Simulation summary

According to r2SCAN, an O atom (bonded to 1 In, 1 Ga and 2 Zn; 2.64 Å from the defect) at an O vacancy holding two H (charge 0; as two H on metals; the missing O was bonded to 1 Ga and 3 Zn; nearest metals Zn at 1.7 Å, Zn at 1.9 Å, Zn at 2.5 Å, Ga at 3.1 Å and In at 3.4 Å) in amorphous InGaZnO4 (remark: such values missed their lab check; a learned potential made the glass; the sign means little, as η is near 1) has a C_Q (e²qQ/h) of ¹⁷O of -1.91 MHz and an electric-field-gradient (EFG) asymmetry η of 0.93. According to LAK on r2SCAN geometries, an O atom (bonded to 4 In; 3.23 Å from the defect) at an O vacancy (charge +2; the missing O was bonded to 4 In; nearest metals In at 2.1 Å, In at 2.2 Å, In at 2.3 Å, In at 2.7 Å and In at 3.5 Å) in amorphous In2O3 (remark: such values missed their lab check; a learned potential made the glass; the structure isn't a minimum in HSE06; includes a lasting rearrangement of the glass; the sign means little, as η is near 1) has a C_Q (e²qQ/h) of ¹⁷O of 2.31 MHz. At the HSE06 on r2SCAN geometries level, an O atom (bonded to 3 In and 1 Zn; 2.62 Å from the defect) at an O vacancy holding two H (charge 0; as two H on metals; the missing O was bonded to 3 In and 1 Zn; nearest metals In at 2.0 Å, In at 2.2 Å, In at 2.3 Å, Zn at 3.1 Å and Ga at 3.6 Å) in amorphous phase of In-Ga-Zn-O with 2:1:1 cation stoichiometry (remark: such values missed their lab check; a learned potential made the glass) shows a C_Q (e²qQ/h) of ¹⁷O of -2.59 MHz. According to HSE06 on r2SCAN geometries, an O atom (bonded to 2 In and 1 Ga at 1.86 to 2.13 Å) (the lower in coupling of 2 such) in non-crystalline In-Ga oxide of metal composition In:Ga = 2:1 (melt-quench model no. 1, without defects) (remark: such values missed their lab check; a learned potential made the glass) has a C_Q (e²qQ/h) of ¹⁷O of 4.75 MHz. According to LAK on r2SCAN geometries, an O atom (bonded to 1 In, 1 Ga and 1 Zn; 2.81 Å from the defect) at an O vacancy (charge 0; the missing O was bonded to 1 In, 1 Ga and 2 Zn; nearest metals Zn at 1.8 Å, Ga at 2.1 Å, In at 2.5 Å, Zn at 2.6 Å and Zn at 2.9 Å) in amorphous phase of In-Ga-Zn-O with 1:1:2 cation stoichiometry (remark: such values missed their lab check; a learned potential made the glass) has a C_Q (e²qQ/h) of ¹⁷O of 3.85 MHz. At the HSE06 on r2SCAN geometries level, an O atom (bonded to 2 In and 1 Zn; 3.84 Å from the defect) at an O vacancy (charge 0; the missing O was bonded to 2 In and 1 Ga; nearest metals Ga at 1.6 Å, In at 1.7 Å, In at 2.2 Å, Zn at 2.7 Å and Ga at 2.7 Å) in amorphous phase of In-Ga-Zn-O with 1:3:2 cation stoichiometry (remark: such values missed their lab check; a learned potential made the glass) shows a C_Q (e²qQ/h) of ¹⁷O of -2.51 MHz.